Q: What does HSE06 give for neutral antisite Zr on the In sublattice (ZrIn) in Zr6PdIn (space group Pm-3, cubic) (relative to the pure elements, supercell of 32 atoms) (remark: doubtful: it includes the strain energy of another functional's geometry)?
A: The ΔEf is 1.79 eV.

Q: What does HSE06 give for neutral antisite Al on the Ti sublattice (AlTi) in TiMoAlN (space group P-3m1, trigonal) (relative to the pure elements, supercell of 32 atoms) (remark: doubtful: it includes the strain energy of another functional's geometry)?
A: The ΔEf is 2.07 eV.

Task: estimate the TM result for neutral antisite Ga on the Si sublattice (GaSi) (site 2 of 3) in Sr2Pt3GaSi4 (space group P-4m2, tetragonal) (relative to the pure elements, supercell of 30 atoms) (remark: doubtful: it includes the strain energy of another functional's geometry).
Answer: ΔEf 0.23 eV

Task: estimate the MS-B86bl result for neutral interstitial C (C_i) in Zr2Ta2MoC5 (space group C2/m, monoclinic) (relative to the pure elements, supercell of 30 atoms) (remark: doubtful: it includes the strain energy of another functional's geometry).
Answer: ΔEf 3.35 eV

Q: What does rVV10 give for a neutral C vacancy (VC) (site 7 of 7) in Hf3TaNb3C7 (space group Cm, monoclinic) (relative to the pure elements, supercell of 42 atoms) (remark: doubtful: it includes the strain energy of another functional's geometry)?
A: The ΔEf is -0.02 eV.

Task: estimate the r²SCAN result for neutral antisite Fe on the Ge sublattice (FeGe) in La2Fe2GeSi (space group P4mm, tetragonal) (relative to the pure elements, supercell of 24 atoms) (remark: doubtful: the cells may be in different spin or electronic states, so their differences needn't come from the stated change).
Answer: ΔEf 0.78 eV

Q: What does r²SCAN give for a neutral H interstitial (H_i) in InAlO3 (space group R3, rhombohedral) (relative to the pure elements, supercell of 40 atoms)?
A: The ΔEf is 1.53 eV.

Task: estimate the r²SCAN result for a neutral Sb vacancy (VSb) (site 1 of 3) in Ca2Rh3CuSb4 (space group P-4m2, tetragonal) (relative to the pure elements, supercell of 30 atoms).
Answer: ΔEf 1.72 eV

Q: What does PBEsol give for a neutral Hf vacancy (Vac_Hf) in HfZr2V2N5 (space group R-3m, rhombohedral) (relative to the pure elements, supercell of 40 atoms) (remark: doubtful)?
A: The ΔEf is 2.40 eV.

Task: estimate the rSCAN result for neutral antisite Ti on the Mo sublattice (TiMo) in TiMoMn4 (space group F-43m, cubic) (relative to the pure elements, supercell of 24 atoms) (remark: doubtful: it includes the strain energy of another functional's geometry).
Answer: ΔEf -0.72 eV

Q: What does r²SCAN give for neutral antisite Ag on the Zn sublattice (AgZn) in LaAg3Zn2 (space group P6/mmm, hexagonal) (relative to the pure elements, supercell of 36 atoms)?
A: The ΔEf is 0.35 eV.

Q: What does r2SCAN+SOC give for a neutral Sb vacancy (VSb) (site 1 of 4) in InGa6As3Sb4 (space group Imm2, orthorhombic) (relative to the pure elements, supercell of 28 atoms) (remark: doubtful: it includes the strain energy of another functional's geometry)?
A: The ΔEf is 2.24 eV.

Q: What does r2SCAN+rVV10 give for neutral antisite Zn on the Y sublattice (ZnY) in YNi2Zn3 (space group P6/mmm, hexagonal) (relative to the pure elements, supercell of 36 atoms)?
A: The ΔEf is 2.69 eV.

Q: What does r2SCAN+rVV10 give for neutral antisite Mn on the Zr sublattice (MnZr) in Sc3Zr3MnSb2 (space group P-62m, hexagonal) (relative to the pure elements, supercell of 27 atoms) (remark: doubtful: it includes the strain energy of another functional's geometry)?
A: The ΔEf is 0.14 eV.

Task: estimate the HSE06 result for neutral antisite Mo on the Ta sublattice (MoTa) in TaMo2Se2Te4 (space group P3m1, trigonal) (relative to the pure elements, supercell of 36 atoms) (remark: doubtful: it includes the strain energy of another functional's geometry).
Answer: ΔEf 0.74 eV

Q: What does BEEF-vdW give for a neutral Ga vacancy (VGa) (site 1 of 3) in GaBAs2 (space group P3m1, trigonal) (relative to the pure elements, supercell of 48 atoms) (remark: doubtful)?
A: The ΔEf is 1.30 eV.

Q: What does r2SCAN+D3(BJ)-ATM give for a neutral O vacancy (VO) in tetragonal zirconium oxide sulfide (space group P4/nmm, tetragonal) (relative to the pure elements, supercell of 24 atoms)?
A: The ΔEf is 4.92 eV.

Task: estimate the r2SCAN-L result for a neutral Ge vacancy (VGe) in La2Mn2CGe2 (space group C2/m, monoclinic) (relative to the pure elements, supercell of 28 atoms) (remark: doubtful: it includes the strain energy of another functional's geometry).
Answer: ΔEf 1.22 eV

Q: What does HSE06 give for a neutral Cs vacancy (VCs) in CsB3H8 (caesium octahydrotriborate) (space group Cmcm, orthorhombic) (relative to the pure elements, supercell of 72 atoms)?
A: The ΔEf is 5.40 eV.

Task: estimate the r2SCAN+D3(BJ) result for a neutral Zn vacancy (VZn) (site 3 of 7) in MgZn7S7Te (space group P1, triclinic) (relative to the pure elements, supercell of 32 atoms) (remark: doubtful: it includes the strain energy of another functional's geometry).
Answer: ΔEf 2.71 eV

Task: estimate the PBEsol result for a neutral Ca vacancy (VCa) in CaCuF6 (space group R-3, rhombohedral) (relative to the pure elements, supercell of 32 atoms).
Answer: ΔEf 12.66 eV

Task: estimate the r²SCAN result for neutral interstitial La (La_i) in Sr2LaRh (space group Cm, monoclinic) (relative to the pure elements, supercell of 36 atoms).
Answer: ΔEf 0.96 eV

Q: What does r2SCAN+rVV10 give for a neutral Ag-on-Pb antisite in Cs2AgPbCl6 (space group I4/m) (40-atom cell, from the pure elements) (remark: doubtful)?
A: The ΔEf is 2.48 eV.

Task: estimate the PET-OMat-S (machine-learned potential) result for a neutral C interstitial (C_i) in BaFeAl3 (space group Pm-3m, cubic) (relative to the pure elements, supercell of 35 atoms).
Answer: ΔEf 1.47 eV

Q: What does BEEF-vdW give for a neutral Cu interstitial (Cu_i) in Pb4SnTe5 (space group Immm, orthorhombic) (relative to the pure elements, supercell of 30 atoms) (remark: doubtful: it includes the strain energy of another functional's geometry)?
A: The ΔEf is 1.33 eV.

Task: estimate the HSE06 result for neutral interstitial As (As_i) in InGa7P7As (space group Cm, monoclinic) (relative to the pure elements, supercell of 32 atoms).
Answer: ΔEf 4.13 eV

Task: estimate the r²SCAN result for a neutral Ga vacancy (VGa) in Ti5InGa2 (space group I4/mcm, tetragonal) (relative to the pure elements, supercell of 32 atoms).
Answer: ΔEf 2.49 eV

Task: estimate the PET-OMAD-S (machine-learned potential) result for a neutral Rh vacancy (VRh) in Rh2CuAl8 (space group C2/m, monoclinic) (relative to the pure elements, supercell of 33 atoms).
Answer: ΔEf 4.00 eV

Task: estimate the r²SCAN result for a neutral Ni vacancy (VNi) (site 3 of 3) in PtNi5Al6 (space group Cmmm, orthorhombic) (relative to the pure elements, supercell of 36 atoms).
Answer: ΔEf 0.88 eV

Task: estimate the PBEsol result for a neutral Ti vacancy (VTi) (next to 6 C) in Ti4C3O (space group R-3m, rhombohedral) (relative to the pure elements, supercell of 32 atoms).
Answer: ΔEf 7.49 eV

Q: What does LDA give for neutral antisite Au on the Ga sublattice (AuGa) (next to 1 Au and 4 Te) in AuGaTe2 (space group P1, triclinic) (relative to the pure elements, supercell of 32 atoms) (remark: doubtful: it includes the strain energy of another functional's geometry)?
A: The ΔEf is 1.73 eV.

Q: What does r2SCAN+SOC give for a neutral Ge vacancy (next to 1 C) in Ge3Si8C (space group Cm) (36-atom cell, from the pure elements) (remark: doubtful: it includes the strain energy of another functional's geometry)?
A: The ΔEf is 1.23 eV.